[HSE06] ordered Sn0.25Si0.25Ge0.5 (space group Amm2) (remark: doubtful: it includes the strain energy of another functional's geometry): E_f = 0.1 eV per atom
[r2SCAN] Mn3S2Se (space group P63mc) (remark: doubtful): E_f = -1.0 eV per atom
[PBEsol+D3(BJ)] Mg4In3Sn (space group P4/mmm): E_f = -0.2 eV per atom
[PBEsol] Nb4LiAlC2 (space group P-6m2): E_f = -0.4 eV per atom
[BEEF-vdW] MgO4 (space group P2/m) (remark: doubtful: a missing or small moment may come from starting with too little spin, or none): E_f = -0.8 eV per atom
[r2SCAN] CrFe5Al4 (space group P4/mmm) (remark: doubtful: the cell isn't fully relaxed): E_f = 0.0 eV per atom
[PBEsol] La2Ir3GaSi4 (space group P-4m2): E_f = -0.9 eV per atom
[r2SCAN] CoPt4Ni2Cu (space group P4mm): E_f = -0.2 eV per atom